{"formula": "Ba2AuIn7", "sg": "P4mm", "xc": "r²SCAN", "average QTAIM atomic volume of Ba [Å3]": 29.4, "average QTAIM atomic volume of Au [Å3]": 30.5, "average QTAIM atomic volume of In [Å3]": 28.7}
{"formula": "CuAm3GeS7", "sg": "P63", "xc": "r²SCAN", "average QTAIM atomic volume of Cu [Å3]": 12.6, "average QTAIM atomic volume of Am [Å3]": 20.0, "average QTAIM atomic volume of Ge [Å3]": 11.9, "average QTAIM atomic volume of S [Å3]": 24.7}